| formula | symmetry | case | functional | theoretical band gap [eV] |
|---|---|---|---|---|
| SnGeTe$_{2}$ | Fdd2 | (100) facet, t$_{film}$ = 15.1 Å | HISS+SOC | 0.55 |
| Ta4W3Mo4 | C2/m | (100) surface, 14.3 Å film | r²SCAN | 0.00 |